Calculated properties

Within HISS, CoGa2Se4 in I-42m (+1.5% biaxial strain in the (001) plane, other dimensions held) is found to have a theoretical electronic band gap of 2.7 eV.
Within RS-DDH, K3Rh3Te5Se in Cm is found to have a theoretical electronic band gap of 1.0 eV.
Within DFT-HSE06, tetragonal CaPdNiP2 in I-4m2, #119 (+3.6% uniaxial deformation along [001]) is found to have a theoretical electronic band gap of 0.0 eV.
monoclinic Li2AlIrO4 in P2/m, #10 was studied in DFT-HSE06, where its theoretical electronic band gap equals 3.3 eV.
Within r2SCAN0, orthorhombic InGaS2 in Pmn21, #31 (-1.6% uniaxial deformation along [010]) is found to have a theoretical electronic band gap of 3.8 eV.
WHfTiO6 in P312 was studied in HISS (remark: doubtful), where its theoretical electronic band gap equals 1.3 eV.
Within r2SCAN+SOC, monoclinic CsLi2Au3Br6 in C2/m, #12 is found to have a theoretical electronic band gap of 2.8 eV.
Within SG4, KYTe2 in P-3m1 is found to have a theoretical electronic band gap of 1.2 eV.
Within DFT-PBEsol, orthorhombic BeZn2S3 in Imm2, #44 (under an applied pressure of 3 GPa) is found to have a theoretical electronic band gap of 2.9 eV.
Within CAM-B3LYP, rhombohedral In3Ga5P2As6 in R3m, #160 ((0001) biaxial strain, ε = +1.6%) is found to have a theoretical electronic band gap of 2.8 eV.
Within DFT-HSE06, triclinic Sr2Se5S in P1, #1 is found to have a theoretical electronic band gap of 1.5 eV.
Within DFT-PBEsol, monoclinic BaZrSiO5 in C2/c, #15 is found to have a theoretical electronic band gap of 4.0 eV.
trigonal HgB2C8N8 in P-3m1, #164 ((0001) biaxial strain, ε = +1.5%) was studied in DFT (LDA), where its theoretical electronic band gap equals 4.7 eV.
monoclinic Sn2Pt2S6TeSe in Cm, #8 was studied in DFT-PBEsol, where its theoretical electronic band gap equals 0.7 eV.
orthorhombic Al4P3Sb in Amm2, #38 (uniaxial [100] strain of +2%, laterally clamped) was studied in vdW-DF3-opt2, where its theoretical electronic band gap equals 0.7 eV.
monoclinic ScGaAl2N4 in Cm, #8 (-3% uniaxial deformation along [001]) was studied in DD-RSH-CAM, where its theoretical electronic band gap equals 4.9 eV.
Within DFT-HSE06, orthorhombic HgZnSSe in Pmm2, #25 is found to have a theoretical electronic band gap of 1.1 eV.
monoclinic TiPt2S2Se4 in C2/m, #12 was studied in DFT (LDA), where its theoretical electronic band gap equals 0.3 eV.
Within DD-RSH-CAM, CsLiCu2Br4 in I222 (-0.5% uniaxial strain along [100]) (remark: doubtful: the differences between the cells may be largely numerical noise or rounding) is found to have a theoretical electronic band gap of 5.9 eV.
Within HSEsol, tetragonal Ca3AlN3 in P4/mmm, #123 is found to have a theoretical electronic band gap of 0.0 eV.
Within M05, trigonal Sr3SSe2 in P-3m1, #164 (under an applied pressure of 1 GPa) is found to have a theoretical electronic band gap of 4.3 eV.
CaRh2TlSn in I4mm (at 5 GPa) was studied in r2SCAN+rVV10+SOC, where its theoretical electronic band gap equals 0.0 eV.
Within optB88-vdW, monoclinic NaAl2S3I in Cm, #8 is found to have a theoretical electronic band gap of 2.5 eV.
Within TM, tetragonal Ir3In2Al in P4/mmm, #123 ((001) biaxial strain, ε = +2.4%) is found to have a theoretical electronic band gap of 0.0 eV.
Within DFT-HSE06, tetragonal SiSe2 in I-42d, #122 is found to have a theoretical electronic band gap of 3.4 eV. When SiSe2 (phase not stated) is measured, the band gap is 2.4 eV.
Within DD-r2SCANH, orthorhombic AlB2N3 in Imm2, #44 (under an applied pressure of 10 GPa) is found to have a theoretical electronic band gap of 5.2 eV.
Within DFT-HSE06, AcSeCl in F-43m is found to have a theoretical electronic band gap of 4.5 eV.
Within DFT-HSE06, orthorhombic LaTaO4 (-1% uniaxial deformation along [010]) is found to have a theoretical electronic band gap of 4.9 eV.
tetragonal RuNi3Al4 in P4/mmm, #123 was studied in OFR2, where its theoretical electronic band gap equals 0.0 eV.
orthorhombic NbMo2C2N in Amm2, #38 was studied in HISS, where its theoretical electronic band gap equals 0.0 eV.
monoclinic Ni4Ag in C2/m, #12 was studied in DFT-HSE06, where its theoretical electronic band gap equals 0.0 eV.
Within DFT-r2SCAN, cubic Ag4LaY in F-43m, #216 is found to have a theoretical electronic band gap of 0.0 eV.